| crystal | system | method | remark | energy of the proposed path's top above the separately adsorbed products [eV] |
|---|---|---|---|---|
| the reaction AlH(CH3)2* → AlH(CH3)* + CH3* on Al/Rh-terminated RhAl(110) precovered with 15.8 Rh per nm² | 1.01 nm² cell | RPBE//rev-vdW-DF2 | a bond is so stretched that an adsorbate may be little more than its pieces; a pose with a barely broken bond is lower; an adsorbed state may be short-lived; the barrier may be far too high, as the top wasn't joined to the reactant; no saddle, as the path falls straight to the products | 0.59 |
| dissociative step Si₂H₆* → 2 SiH₃* on the Si-terminated CoSi₂(111) slab precovered to 9.9 Cl nm⁻² | periodic surface cell of 1.12 square nanometres | rev-vdW-DF2 | this method missed its lab check on clean surfaces' barriers; the surface itself rearranges; the layer rearranges into a lower form than its reference; an adsorbed state may be short-lived; the layer has a lower arrangement that the search missed; the layer rearranges into a higher form than its reference, and a lower one may exist; may include a further rebuilding of the surface; no saddle, and the path may rise further | 2.71 |
| reaction AlH(CH3)2* → AlH(CH3)* + CH3* on Al-terminated RuAl(100) precovered with 3.1 (Cp) per nm² | periodic surface cell of 1.61 square nanometres | r2SCAN+rVV10//rev-vdW-DF2 | the same calculation in rev-vdW-DF2 missed its lab check on clean surfaces' barriers; no saddle, and the path may rise further | 0.67 |